DFT results

Formula; Symmetry; Method; ε′(633 nm); Imaginary part of the relative permittivity at 633 nm
RuSc₆Te₂; P-62m, no. 189; DFT-r2SCAN; -3.4; 15